DFT results

[ωB97X-D3(BJ)] gaseous ZrCl3(OiPr), name: trichloro(isopropoxo)zirconium: Hirshfeld charge on the Zr atom = 0.68 e, Hirshfeld charge on each Cl atom = -0.20 e, Hirshfeld charge on the isopropoxo ligand = -0.07 e